Simulation summary

Calculations on a Hf atom (in Br2Hf; bonded to 2 Br, and to 3 O of the surface) of the adsorbed product of the step O-H* + O-HfBr3* → (O)2HfBr2* + HBr (earlier: HfBr4 binds at O-H and loses Br as HBr) on OH-terminated m-HfO2(-111) (terminal OH: 2.3 nm⁻², bridging OH: 2.3 nm⁻²) (at a coverage of 0.76/nm²) with r2SCAN ΔSCF on r2SCAN+rVV10 geometries (remark: its lab check passed, but had no case like this; its calibration, in a metal, may not carry over; the product may have lower forms; less sure for a transition metal in a compound) yield a Hf 4f7/2 core-electron binding energy (CEBE) from the adsorbate-free substrate's vacuum level on a scale anchored to one measured line of 21.24 eV.